Q: What does LAK on r2SCAN geometries give for an H atom (neighbours In at 1.78 Å (which has 3 O); nearest O at 2.73 and 2.77 Å) at an O vacancy holding one H (charge 0; as H on metal; the missing O was bonded to 4 In; nearest metals In at 2.1 Å, In at 2.2 Å, In at 2.6 Å, In at 2.7 Å and Ga at 3.6 Å) in underdense amorphous InGaZnO4 of density 5.53 g/cm³ (remark: a learned potential made the glass; this form is never the stable one in HSE06)?
A: The s-projected atomic spin population (PAW sphere) is 0.016 electrons.